Formula & Symmetry & Theory & avg. Im ε$_{inter}$ for λ from 800 to 2500 nm \\
\hline
BaSrSb & F-43m & r2SCAN+rVV10 & 2.2 \\
monoclinic Sc$_3$Zn$_2$Al$_4$ & C2/m & r²SCAN & 27 \\
rhombohedral Ni$_2$AgSi$_4$ & R-3m & r²SCAN & 16 \\
Hf2In4Ga & P4/mbm & r²SCAN & 39 \\
orthorhombic Ti$_3$ZnC & Cmcm & r²SCAN & 29 \\
LaNi5P3 & Cmcm & r²SCAN & 34 \\
ZrPt3Al2 & P63/mmc & r²SCAN & 28 \\
orthorhombic Zr$_2$Ir$_5$Ga & Pbam & r²SCAN & 35 \\
Zr2RuIn & P2/m & r²SCAN & 32 \\
orthorhombic Pd$_3$PtCu$_2$ & Cmmm & r²SCAN & 56 \\
rhombohedral Ba$_2$Pt$_6$GaAl & R-3m & r²SCAN & 34 \\
tetragonal Ti$_2$IrPt & P4/mmm & r²SCAN & 36 \\
tetragonal ZrRuGa$_5$ & P4/mmm & r²SCAN & 25 \\
tetragonal GdMo$_2$Al$_4$ & I4/mmm & r²SCAN & 35 \\
ScCu2Si2 & I4/mmm & r²SCAN & 26 \\
orthorhombic PtAu & Cmmm & r²SCAN & 32 \\
tetragonal IrPd$_4$Pt$_4$ & I4/mmm & r²SCAN & 67 \\
orthorhombic Pd$_6$Ag$_5$Sb & Immm & r²SCAN & 36 \\
hexagonal TiNbGa & P6$_3$/mmc & r²SCAN & 38 \\
ScZrFeCo & P4mm & r²SCAN & 29 \\
trigonal Ti$_3$Ni$_4$Zn$_2$ & P-3m1 & r²SCAN & 45 \\
SrCu2Sb2 & P4/nmm & r²SCAN & 12 \\
tetragonal Cu$_3$Te$_2$ & P-42$_1$m & r²SCAN & 15 \\
rhombohedral BaMgPd$_2$ & R-3m & r²SCAN & 20 \\
rhombohedral Sc$_4$NiRu$_2$In & R-3m & r²SCAN & 41 \\
hexagonal Sc$_3$RhGa$_3$Ge$_2$ & P-62m & r²SCAN & 17 \\
monoclinic La$_4$Bi$_2$AsN$_2$ & C2/m & r2SCAN+rVV10 & 4.3 \\
monoclinic Sc$_6$GeSb$_2$Se$_3$ & C2/m & r²SCAN & 6.4 \\
orthorhombic Sc$_4$CSe$_2$ & Cmmm & r²SCAN & 16 \\
monoclinic SrAu$_2$Sb$_2$ & P2$_1$/m & r2SCAN+rVV10 & 20 \\
orthorhombic Zr$_2$Sb & Pnma & r²SCAN & 35 \\
YPd6Au6 & Immm & r²SCAN & 39 \\